{"formula": "monoclinic Sr2Cu2Ga", "sg": "C2/c", "xc": "r²SCAN", "volume [Å³ per atom]": 24.1}
{"formula": "Sc8Ga2Bi", "sg": "C2/m", "xc": "r²SCAN", "volume [Å³ per atom]": 22.2}